According to r²SCAN, EuAu₂(SO₄)₄ (C2/m, monoclinic) has a Eu 5d partial density of states at the Fermi level per eV per Eu atom of 0.019, a Eu 4f partial density of states at the Fermi level per eV per Eu atom of 3.55, an Au 5d partial density of states at the Fermi level per eV per Au atom of 0.70, a S 3p partial density of states at the Fermi level per eV per S atom of 0.014 and an O 2p partial density of states at the Fermi level per eV per O atom of 0.11.

At the r2SCAN+U level, Sr3ScV2O9 (P-3m1) shows a Sr 4d partial density of states at the Fermi level per eV per Sr atom of 0.020, a Sc 3d partial density of states at the Fermi level per eV per Sc atom of 0.068, a V 3d partial density of states at the Fermi level per eV per V atom of 0.95 and an O 2p partial density of states at the Fermi level per eV per O atom of 0.059.

According to r²SCAN, MnGaGe (P4/nmm, tetragonal) has a Mn 3d partial density of states at the Fermi level per eV per Mn atom of 0.70, a Ga 4s partial density of states at the Fermi level per eV per Ga atom of 0.083, a Ga 4p partial density of states at the Fermi level per eV per Ga atom of 0.25, a Ge 4s partial density of states at the Fermi level per eV per Ge atom of 0.028 and a Ge 4p partial density of states at the Fermi level per eV per Ge atom of 0.19.

At the r²SCAN level, Rb₂BaBi₂O₇ (I4/mmm, tetragonal) shows a Ba 5d partial density of states at the Fermi level per eV per Ba atom of 0.008, a Bi 6s partial density of states at the Fermi level per eV per Bi atom of 0.013, a Bi 6p partial density of states at the Fermi level per eV per Bi atom of 0.005 and an O 2p partial density of states at the Fermi level per eV per O atom of 0.31.